At the DFT-r2SCAN level, a neutral Sr vacancy (next to 6 Ca and 8 Sr) in Sr3Ca4 (I4/mmm) (35-atom cell) shows an average DOS within approximately ±0.4 eV of the Fermi level of 1.323 states/eV per atom.

According to HSE12s, a neutral Ni-on-Al antisite defect (13-fold site) in Al4 Ni1 (No. 139) (45 atoms per supercell) has an average DOS within approximately ±0.4 eV of the Fermi level of 0.306 states/eV per atom.

According to MS-B86bl, the neutral La vacancy in Al2 La1 Si2 (No. 164) (45 atoms per supercell) has an average DOS within approximately ±0.4 eV of the Fermi level of 0.285 states/eV per atom.

At the r²SCAN+SOC level, Ag6 La5 Sr1 (No. 65) shows an average DOS within approximately ±0.4 eV of the Fermi level of 0.876 states/eV per atom.

At the DFT (LDA) level, Ir7 V1 (No. 225) shows an average DOS within approximately ±0.4 eV of the Fermi level of 0.810 states/eV per atom.

At the DFT-PBEsol level, Ag3 Ti1 Zn12 (No. 123) shows an average DOS within approximately ±0.4 eV of the Fermi level of 0.301 states/eV per atom.

At the DFT (LDA) level, a neutral interstitial C atom in Sc1 Sn2 Zr3 (No. 115) (24 atoms per supercell) shows an average DOS within approximately ±0.4 eV of the Fermi level of 0.783 states/eV per atom.

According to r²SCAN+SOC, a neutral Sc-on-La antisite defect in La1 Pd6 Sc1 (No. 123) (32 atoms per supercell) has an average DOS within approximately ±0.4 eV of the Fermi level of 0.472 states/eV per atom.